Calculated properties

Sr2FeCrAsO3 (P4/nmm, tetragonal), evaluated at temperature T = 600 K by DFT (r2SCAN) => phononic part of the thermal conductivity 2.9 W/m-K, isotope-pure lattice thermal conductivity (LTC) 2.9 W/m-K, phonon thermal conductivity for a grain size of 100 nm 2.2 W/m-K, lattice heat diffusivity 1.1 mm²/s, isochoric heat capacity Cv 2.60 MJ/(m³ K), specific-heat-weighted anharmonic phonon linewidth in percent of frequency 4.0